a Si dangling bond (backed by three O) near the interface of SiO2 on Si0.5Ge0.5(001) strained to Si, 3.6 Å into the amorphous SiO2 from interface 2, total charge 0, reaction: Si-H + NH3 → Si-NH2 + H2 by r2SCAN+rVV10 (remark: one path at one site in one model; the products have a lower arrangement; not checked against measurements) -> final-state energy minus the summed energies of the separate neutral passivated site and gas-phase NH₃ molecule -0.53 eV